Simulation summary

- Rh (fcc) sigma-9 (114)[1-10] symmetric tilt boundary containing W, 1 solute atom per 1.23 nm²: PBEsol (remark: only its sign in r2SCAN was checked against measurements; the fracture surfaces are metastable) Rice-Wang strengthening energy per solute atom (positive = strengthening, negative = embrittling), solute in its most stable site on either fracture surface -0.33 eV
- Si substituting for Mo at the Σ9 (114)[1-10] symmetric tilt grain boundary in bcc Mo, 1 Si/(0.21 nm² GB), tension ⊥ GB, T = 0 K, fixed lateral cell, 36-site bicrystal, min. width 4.5 Å, GB–GB distance 14 Å, ε vs. clean bicrystal length, tension > 0: r2SCAN normal stress at 0% strain 7.7 GPa, normal stress at 3% strain 15.9 GPa, normal stress at 6% strain 21.5 GPa, normal stress at 9% strain 25.5 GPa, normal stress at 10.5% strain 26.3 GPa, normal stress at 11.25% strain 25.6 GPa
- 4-layer MoSe2 with AbA BcB AbA BaB stacking, sites labeled bottom to top, uppercase for anions and lowercase for cations: rev-vdW-DF2 (remark: not checked against measurements) site-averaged electrostatic potential difference φ_2 − φ_1 (layers indexed bottom to top) -40.8 mV, site-averaged electrostatic potential difference φ_3 − φ_2 (layers indexed bottom to top) 50.4 mV, site-averaged electrostatic potential difference φ_4 − φ_3 (layers indexed bottom to top) -9.2 mV
- gas-phase reaction AlMe2(NHiPr) → AlMe2(NH2) + propene: transition-state theory on ωB97M-V//PBE0-D3(BJ) (remark: not checked against measurements) log10 of the first-order rate coefficient at the high-pressure limit, in s⁻¹, at 200 °C -20.4, log10 of the first-order rate coefficient at the high-pressure limit, in s⁻¹, at 300 °C -14.5, log10 of the first-order rate coefficient at the high-pressure limit, in s⁻¹, at 400 °C -10.3